DFT results

Q: What does PET-OMat-S (machine-learned potential) give for titanium tantalum palladium germanide (Ti<sub>2</sub>TaPd<sub>3</sub>Ge<sub>3</sub>) (space group No. 38)?
A: The E<sub>form</sub> is -0.57 eV atom⁻¹.

Q: What does DFT (PBE) give for magnesium cadmium zinc oxide (Mg<sub>2</sub>CdZnO<sub>4</sub>) (space group No. 123) (12 GPa)?
A: The cell volume per atom is 10.4 Å^3/atom.